Calculated properties

Formula, Space group, System, Method, Computed band gap [eV]
intermetallic LaCaCu₂Ga₂, P-3m1, lattice parameters set to SrCaCu₂Ga₂ values, DFT (LDA), 0.00
barium scandium bismuth oxide Ba₂ScBiO₆, R-3, "+2% (0001) biaxial strain, out-of-plane dimension fixed", M05-2X, 6.51
ScCu3, Fm-3m, on the lattice of ScZn3, DFT (LDA), 0.00
intermetallic ZrTaPt, P4/nmm, -, DFT-HSE06, 0.00
AuCuAl2Se4, I-4, +3.38% shear strain between [100] and [001], r2SCAN0, 2.66
intermetallic ZrTa₂Nb₃, P4/mmm, -, DFT-HSE06, 0.00
Sc9Hf2Zr, Immm, -2.25% uniaxial strain along [010], TM, 0.00
Hg₂Cd₃S₄Te, Imm2, -, GW (G0W0@r2SCAN), 0.67
PdSr₂TeO₆, C2/m, -, DFT-HSE06, 3.21
Sn₄SSeTe₂, R3m, -, DFT-HSE06, 0.39
SbRh₃, Pm-3m, -1.2% (001) biaxial strain, PBEsol+SOC, 0.00
rubidium lithium vanadium oxide RbLi₂VO₄, I-42m, -, DFT-r2SCAN, 3.99